Computed values

amorphous oxide with a metal composition of In:Ga:Zn = 4:1:1, O atom (neighbours Ga at 1.92 Å (which has 4 O), In at 2.13 Å (6 O), In at 2.30 Å (6 O), In at 2.34 Å (6 O)), defect-free quenched configuration #6, spectral broadening 1 eV, measured ZnO peak used as the energy calibration standard
functional: r²SCAN with a full core hole
remark: such values missed their lab check; a learned potential made the glass
photon energy at which the O K-edge absorption cross section first reaches 0.25 Mb: 532.02 eV
center of gravity of the O K-edge absorption from 528 to 548 eV: 538.35 eV
energy of the 1st of 2 peaks in the oxygen K-edge X-ray absorption spectrum: 533.9 eV
O K-edge photoabsorption peak location (no. 2 of 2): 537.9 eV